Computed values

We ran ωB97M-V/C-PCM//B3LYP-D4 on the Si(OH)2F-NHSiH3 + N(CH3)4⁺/OH⁻ reaction in water (Si–N cleavage, silicon nitride cluster model) (3 further explicit waters, etchant at 1 mol/L, its parts already together, associative path) (remark: this method missed its lab check; in ωB97M-V/SMD it lies below a neighboring minimum, so is no barrier from that side) and found that its TS3 free energy referenced to the free reactants (H transfer, 25 °C) is -3.9 kJ mol⁻¹. When a substitutional tantalum impurity at the hafnium site paired with a substitutional barium impurity at the hafnium site in monoclinic hafnium(IV) oxide (P21/c, #14) (net spin 1 μB at charge +2 and 0 μB at charge +1) is calculated with DD-r2SCAN (remark: such values missed their lab check), the 1D effective phonon energy ħΩ, charge +2, +2/+1 CCD is 25 meV, the reorganisation energy λ for q = +1, starting at the q = +2 equilibrium geometry is 1.55 eV, the electron–phonon coupling strength (Huang–Rhys factor) in charge state +1, from the geometry of charge state +2 is 47, the 1D effective phonon energy ħΩ, charge +1, +2/+1 CCD is 29 meV and the spectral width of the emission at T = 0 K (e⁻ capture, initial q = +2) is 0.58 eV. When a Ga atom (bonded to 5 O; 3.94 Å from the defect) at an O vacancy (charge +2; the missing O was bonded to 1 In and 2 Ga; nearest metals In at 2.2 Å, Ga at 2.4 Å, Ga at 2.8 Å, Ga at 2.9 Å and Zn at 3.0 Å) in amorphous mixed oxide of indium, gallium and zinc in the atomic proportions 1:3:2 is calculated with LAK on r2SCAN geometries (remark: such values missed their lab check; a learned potential made the glass), the ⁷¹Ga C_Q is -16.8 MHz. When an ordered monolayer of the amine C10H6F17N (R-NH2 → RNH2*, R = 1H,1H,2H,2H-perfluorodecyl) on clean AlN(10-10) (3.24 molecules per nm², 1 per cell) is calculated with rev-vdW-DF2 (remark: protons moved, so the layer isn't quite the equation's product), the no. of gauche bonds in tails is 0 per cell, the average number of bonds to the surface is 2 per molecule and the mean bond length between adsorbate N and surface Al is 2.08 angstrom. When a substitutional hydrogen impurity at the selenium site in triclinic Ge4SSe3 (P-1, #2) (an ordered alloy, on the 2i site with 3 Ge neighbours at a mean 2.57 Å) is calculated with DD-RSH-CAM (remark: this method missed its lab check), the maximum stable charge state is 1 e and the minimum stable charge q_min is -1 e. We ran r2SCAN ΔSCF on a substitutional magnesium impurity at the silicon site paired with a substitutional beryllium impurity at the silicon site in 4H-carborundum (4H polytype, charge -2, on the Si site with 4 C at 1.88 to 1.89 Å, atom: Mg with 4 C at 2.07 to 2.18 Å, part of the defect) (remark: such values missed their lab check, which had only other elements; the ground state's spin is unsure; the frozen core may make Mg's shifts 10 to 20% too large; less sure, as charge may have moved towards the hole) and found that its Mg 2p BE shift referenced to the magnesium-on-silicon defect with charge -2 is 0.62 eV and its Mg 2p XPS shift due to final-state effects (referenced to magnesium substituting for silicon in the -2 charge state) is -0.13 eV. We ran DFT (LDA) on Ca/Hf co-doped rocksalt Al0.75Sc0.25N with 8.33% Ca and 8.33% Hf on the cation sites (stress-free, one quasi-random Al28Sc12Hf4Ca4N48 cell) (remark: the same calculation in r2SCAN+rVV10 missed its lab check) and found that its energy relative to the wurtzite phase is 6.8 meV per formula unit. When the etch step (*Ge)3GeBr + HF(g) → (*Ge)2GeBrF + *GeH (HF breaking the Ge-Ge back bond) on Ge(111) capped by a monolayer of H, one on each topmost Ge (1.25 nm² cell) is calculated with transition-state theory on HSE06-D3(BJ)//r2SCAN+rVV10 (remark: r2SCAN+rVV10 missed its lab check on barriers), the log10 r (r in s⁻¹ per free site) from the gas phase at 1 Torr, 25 °C is -32.6, the log10 r (r in s⁻¹ per free site) from the gas phase at 1 Torr, 250 °C is -17.3, the log10 r (r in s⁻¹ per free site) from the gas phase at 1 Torr, 600 °C is -9.1, the log10 of the kinetic constant in s⁻¹ for the adsorbed molecule passing over the barrier at 25 °C is -27.4 and the log10 of the kinetic constant in s⁻¹ for the adsorbed molecule passing over the barrier at 250 °C is -10.5. We ran hybrid DFT (HSE06) on a vacancy of O next to interstitial H in ZrSiO4 (I41/amd) (charge -2, spin 1/2, about C1 symmetry, nucleus: Zr with 1 H at 2.02 Å and 7 O at 2.11 to 2.33 Å, 3.15 Å from the atom with the most spin) (remark: hardly checked against measurements for such a metal; the orbital term is left out, and may be large; the isotropic part lacks core polarization) and found that its Zr-91 spin-dipolar hyperfine constant A_dip (A∥ = A_iso + 2A_dip) is -9.40 MHz. When an O atom (bonded to 3 Zn; 3.07 Å from the defect) at interstitial H (charge +1; as a hydroxyl; nearest metals Zn at 2.4 Å, Zn at 2.4 Å, Zn at 2.5 Å, In at 2.7 Å and Zn at 2.7 Å) in In-Zn-O in the amorphous phase (In:Zn at. ratio 1:5) is calculated with DFT (r2SCAN) (remark: not checked against measurements; a learned potential made the glass; without the cell's charged background, about 0.2 eV higher per unit of positive charge; with the core hole its sign may differ), the O 1s XPS binding energy shift (initial-state approximation) referenced to the mean of all O sites in the defect-free film is -0.30 eV and the O 1s binding energy shift in the initial-state approximation, relative to the same atom without the defect is 0.39 eV. We ran transition-state theory on r2SCAN+rVV10 on the reaction B-C + CH3OH → B-OCH3 + H-C of one molecule with one B-C bond in amorphous SiBCN containing 8 atomic percent hydrogen (modeled as Si28B24N54C8H10) (at one 1.65 Å bond picked for a low transition state, with the attacked B bonded to 2 N and 1 C, and the leaving C to 3 B and 1 Si at angles of 103°, 113° and 117° to the bond) (remark: not checked against measurements; the glass is a bond-switching model; no tunnelling or back reaction) and found that its log10 of the attempt frequency in s⁻¹ at 25 °C, including the zero-point energy factor is 14.5, its log10 of the attempt frequency in s⁻¹ at 400 °C, including the zero-point energy factor is 13.6 and its log10 of the attempt frequency in s⁻¹ at 900 °C, including the zero-point energy factor is 13.3. When an H atom (neighbours Ga at 1.64 Å (which has 3 O), Ga at 1.84 Å (3 O); nearest O at 2.65 and 2.74 Å) at an O vacancy holding one H (charge 0; as H on metal; the missing O was bonded to 2 Ga and 1 Zn; nearest metals Ga at 1.8 Å, Ga at 1.8 Å, In at 3.0 Å, Zn at 3.1 Å and Zn at 4.0 Å) in low-density a-InGaZnO4 (ρ = 5.24 g/cm³) is calculated with LAK on r2SCAN geometries (remark: a learned potential made the glass; this form is never the stable one in HSE06), the atomic s spin population ρ_s in the PAW sphere is 0.008 electrons. When Pd on Zn's site in MgZn7Se8 (F-43m) (an ordered alloy, on the 4b site with 4 Se neighbours at a mean 2.47 Å) is calculated with DFT (r2SCAN) (remark: the spin is unsure), the no. of unpaired e⁻ (charge 0) is 2, the no. of unpaired e⁻ (charge -1) is 1, the Pd site-projected magnetic moment inside the PAW augmentation sphere, defect charge 0 is 0.92 Bohr magnetons and the Pd site-projected magnetic moment inside the PAW augmentation sphere, defect charge -1 is 0.60 Bohr magnetons. When an In atom (bonded to 5 O; 3.83 Å from the defect) at interstitial H (charge -1; as H on metal; nearest metals Ga at 1.6 Å, In at 2.9 Å, In at 3.1 Å, Zn at 3.2 Å and In at 3.3 Å) in amorphous mixed oxide of indium, gallium and zinc in the atomic proportions 10:1:1 is calculated with HSE06 on r2SCAN geometries (remark: such values missed their lab check, which had only other elements; a learned potential made the glass; the structure isn't a minimum in HSE06; usually not the lowest form at this charge; the sign means little, as η is near 1), the QCC C_Q for In-115 is -95 MHz. We ran r2SCAN+rVV10 on Na/Ga co-doped rocksalt ZnO with 16.7% Na and 16.7% Ga on the cation sites (stress-free, one quasi-random Zn32Na8Ga8O48 cell) and found that its effective coordination number of zinc is 5.7, its average first-shell bond length of Zn is 2.125 angstrom, its effective coordination number of gallium is 5.8, its average first-shell bond length of Ga is 2.013 angstrom, its effective coordination number of sodium is 5.9 and its average first-shell bond length of Na is 2.247 angstrom. We ran LAK on r2SCAN geometries on an O atom (bonded to 3 In and 1 Ga; 3.81 Å from the defect) at an O vacancy holding two H (charge 0; as two H on metals; the missing O was bonded to 2 In and 1 Ga; nearest metals Ga at 2.0 Å, In at 2.0 Å, In at 2.2 Å, Ga at 3.2 Å and Ga at 3.4 Å) in amorphous mixed oxide of indium, gallium and zinc in the atomic proportions 3:2:1 (remark: such values missed their lab check; a learned potential made the glass) and found that its oxygen-17 quadrupolar coupling C_Q is -1.97 MHz. We ran r2SCAN ΔSCF on r2SCAN+rVV10 geometries on a surface Ga atom (bonded to 3 N, and to Cl of the adsorbate; 1.6 Å below the adsorbate-free surface's top heavy atom) beside reacted SiMe3Cl (split into C3H9FSi (with F from the slab, with no bond to the surface) and Cl (on Ga)) on GaN(10-10), with one F on each top Ga and one H on each top N (coverage 1.01 per nm²) (remark: its lab check passed, but had no case like this; its calibration, in a metal, may not carry over; other products may be lower) and found that its binding energy E_b of the gallium 2p3/2 level with respect to the vacuum level of the surface without adsorbates (calibrated to one measured line) is 1124.01 eV. When a substitutional titanium impurity at the indium site paired with a substitutional nitrogen impurity at the oxygen site in cubic diindium trioxide (charge +2, on the In site with 6 O at 2.13 to 2.23 Å, atom: O with 1 N at 1.51 Å, 1 Ti at 1.99 Å and 2 In at 2.46 to 2.48 Å, 1.5 Å from the defect) is calculated with DFT (r2SCAN), the QTAIM atomic charge of O in the ground state is -0.89 e and the O Bader charge variation ΔQ with respect to the perfect lattice is 0.40 e. We ran ωB97M-V//ωB97X-D3(BJ) on the CrO2(N(CH3)2)Cl + SiH3Cl channel of the bimolecular gas-phase CrO2Cl2 + SiH3N(CH3)2 reaction and found that its Eckart κ(T) for the highest transition state at T = 100 °C is 1, its Eckart κ(T) for the highest transition state at T = 200 °C is 1, its Eckart κ(T) for the highest transition state at T = 300 °C is 1 and its Eckart κ(T) for the highest transition state at T = 400 °C is 1. When one additional O atom incorporated in an amorphous Ru72B28 matrix (in one cell, at the highest saddle of the easiest endless path, with nearby atoms B 1.41, Ru 2.00, Ru 2.13, Ru 2.33, Ru 2.45 Å away, without zero-point energy) is calculated with DFT (r2SCAN) (remark: not checked against measurements; a most stable site has a host atom moved to another place, and a lower one may have been missed; an unconverged hop may be higher; for H in metallic glasses such barriers are mostly above the measured ones; a learned potential made the glass), the activation energy for diffusion is 1.97 eV. When 2H-MoS2 (P63/mmc) with Cl on 1.56% of the S sites (5.8×10²⁰ cm⁻³) (bulk layered crystal, periodic array of neutral dopants, at the undoped r2SCAN+rVV10 lattice, site symmetry m, no spin-orbit coupling) is calculated with TASK on r2SCAN+rVV10 geometries (remark: not checked against measurements; another form is close in energy, and other methods may prefer it), the energy change from undoped to doped crystal for the lowest majority-spin sublevel of the conduction band minimum is -0.115 eV, the spectral weight of the lowest sublevel of the split conduction band edge (majority spin) is 10 %, the energy shift upon doping of the second-lowest majority-spin level of the split conduction band minimum is -0.043 eV, the spectral weight of the second-lowest level into which the conduction band edge splits, majority spin is 46 %, the majority-spin shift of the third-lowest conduction-band-edge sublevel upon doping is 0.041 eV and the spectral weight of the third-lowest CBM-derived level (majority spin) is 31 %. We ran DFT (r2SCAN) on Ca on Al's site next to interstitial Cu in alpha-Al2O3 (R-3c) (in its lowest form at each charge) (remark: not checked against measurements) and found that its Ω_rel for q = +2 with E_F at the valence-band maximum is 25.3 Å³ and its relaxation volume in charge state +2 with the Fermi level at the conduction band minimum is 41.2 Å³. We ran DFT (r2SCAN) on bcc-Mo(001)/O/bcc-Mo(001) with an interfacial O areal density of 45.3 nm⁻² (listed from the bottom up, close-packed rows parallel) (remark: an idealized interface; a lower electronic state may exist; a lower structure may exist) and found that its Bader net charge per nm² of interface, O is -50.5 e/nm². We ran PBEsol on rescaled r2SCAN geometries on H trapped at a vacancy of N in TiTaN2 (I41/amd) (remark: not checked against measurements; the real crystal is probably full of vacancies, unlike this ideal one) and found that its log10 of the vacancy concentration per host atom required to trap 50% of the H at 100 °C is -39.1, its log10 of the vacancy concentration per host atom required to trap 50% of the H at 400 °C is -21.8 and its log10 of the vacancy concentration per host atom required to trap 50% of the H at 800 °C is -13.8. When the transition state of the gas-phase ligand exchange NbH3Cp2 + Al(CH3)3 → NbH3(CH3)Cp + Al(CH3)2Cp (singlet path, step 1 of 2) is calculated with ωB97X-D3(BJ), the Al-C internuclear distance for the bond formed in going from reactants to products is 2.35 angstrom and the MBO of the Al–C bond that forms in the reaction is 0.43. When the ligand transfer F* + AlH(CH3)2 → H* + AlF(CH3)2, which hands H to a top Hf atom (originally bonded to 6 F) on amorphous HfF4 (1.39 nm² cell) is calculated with transition-state theory on rev-vdW-DF2//r2SCAN+rVV10 (remark: r2SCAN+rVV10 missed its lab check on barriers; a lower path may exist; one site of one small amorphous model; the barrier may be largely the molecule's release from another site; the products lie above the transition state), the log10 r (r in s⁻¹ per free site) from the gas phase at 1 Torr, 350 °C is 2.9, the log10 of the kinetic constant in s⁻¹ for the adsorbed molecule passing over the barrier at 150 °C is -1.1, the log10 of the kinetic constant in s⁻¹ for the adsorbed molecule passing over the barrier at 250 °C is 1.4 and the log10 of the kinetic constant in s⁻¹ for the adsorbed molecule passing over the barrier at 350 °C is 3.1. When the reaction HfCpCl3* → HfCpCl2* + Cl* on Hf/N-terminated HfN(100) is calculated with RPBE//rev-vdW-DF2 (remark: this method puts whole depositions too far uphill), the reaction energy with each species adsorbed separately is -0.37 eV. When O-deficient site (V_O) with 2 H added, close to the monoclinic HfO2(001)/a-SiO2 interface (1.5 Å into the monoclinic HfO2 from interface 1) is calculated with hybrid DFT (HSE06) (remark: one site in one model; a lower state of another sort isn't counted; not checked against measurements), the binding energy of 2 H relative to free atoms (positive = bound), in charge state +2 before and after is 6.12 eV and the binding energy (positive if bound) relative to 2 free H atoms (Fermi level at mid-gap of monoclinic HfO2) is 6.12 eV. When a chromium interstitial defect paired with a substitutional zinc dopant in diamond cubic elemental silicon (charge -1, spin 5/2, about C3v symmetry, nucleus: Si with 4 Si at 2.32 to 2.41 Å and 1 Cr at 2.51 Å, 2.51 Å from the atom with the most spin, mean of 3 alike) is calculated with PBEsol on HSE06 geometries (remark: the isotropic part lacks core polarization), the isotropic ²⁹Si hyperfine parameter A_iso is 5.71 MHz and the b(²⁹Si) (A∥ = a + 2b) is 1.09 MHz. We ran harmonic transition-state theory on RPBE//rev-vdW-DF2 on the reaction Al(CH3CH(CH2)CH3)3* → Al(CH3CH(CH2)CH3)2* + CH3CH(CH2)CH3* on Al-terminated θ-CuAl2(001) (remark: no saddle, as the path falls straight to the products) and found that its log10 of the reverse rate constant in s⁻¹ at 300 °C, per site at unit coverages is 2.3 and its log10 of the probability of reaction per surface impingement from the gas at 300 °C is -13.9. When a short-circuited Mo(110)/Hf0.5Zr0.5O2(001)/Mo(110) capacitor with a polar Pca2_1 film (8 cation planes thick, ordered alloy, bcc Mo strained to fit the film, abrupt single-domain model, polarization counted from cubic fluorite, with Ti in place of all the outermost cations at its top interface, polarized toward the top interface) is calculated with RPBE on r2SCAN+rVV10 geometries (remark: not checked against measurements), the out-of-plane internal field E_int in the film (positive if parallel to the polarization) is 2.9 MV/cm. We ran HISS on Zn_Si defect near the interface between amorphous SiO2 and the amorphous InGaZnO4 beneath it (1.0 Å into the amorphous SiO2 from interface 1, at a site bonded to 4 O) (remark: one site in one model; not converged with the cell's size; the same calculation in HSE06 missed its lab check) and found that its effective correlation energy U for defect charge q = -1 is 0.66 eV.